{"compound": "Rb2LiCdF6", "space_group": "Fm-3m", "method": "r²SCAN", "unit-cell edge length a [Å]": 8.396}
{"compound": "ordered Ge0.125Si0.875", "space_group": "P-4m2", "system": "Vac_Ge^{0} center, 64-atom cell", "method": "GGA-PBEsol", "remark": "doubtful", "total spin moment ms of the cell [μB]": 0.247, "max. atomic spin moment ms [μB]": 0.016}
{"compound": "NaAg3ZrSeS3", "space_group": "R3m", "method": "r²SCAN", "electron effective mass [m0]": 0.33}
{"compound": "ordered Sb2Se0.5Te2.5", "space_group": "P2/m", "system": "2D form, 1 layer", "method": "HSE06+D3(BJ)", "computed smallest direct gap [eV]": 1.193}
{"compound": "TiRh2", "space_group": "Pnma", "method": "HSE12s", "computed electronic band gap [eV]": 0.00}
{"compound": "InGaSb2", "space_group": "Pmc21", "system": "(110) surface, 11.6 Å film", "method": "SCAN+rVV10", "conduction band minimum below the vacuum level [eV]": 4.05}
{"compound": "cassiterite (tin(IV) oxide)", "system": "Au_Sn center, 25% Au", "method": "r2SCAN+rVV10", "computed gap between the highest occupied and lowest unoccupied levels [eV]": 0.000}
{"compound": "ordered Hf0.5Ti0.5VO4(1 0 0) slab", "space_group": "Cmmm", "system": "9.7 Å film", "method": "HSE", "remark": "doubtful: it includes the strain energy of another functional's geometry", "surface formation energy [J/m2]": 0.87}